Simulation summary

Crystal	Symmetry	Method	Remark	Energy of mixing from NiAl3 and TiAl3 in the C2/m structure [meV/atom]
Ti2NiAl9	P-1	optB86b-vdW	doubtful: it includes the strain energy of another functional's geometry	101.2